First-principles data

r²SCAN+rVV10 gives the ligand transfer F* + BCl3 → Cl* + BFCl2, which hands Cl to a top Sn atom (originally bonded to 6 F; already with 2 Cl in place of as many F) on (001) SnF₄ (periodic surface cell, 1.65 nm² in area) (remark: the product has a lower form) a difference in zero-point vibrational energy between the separated products and the separated reactants of -0.01 eV.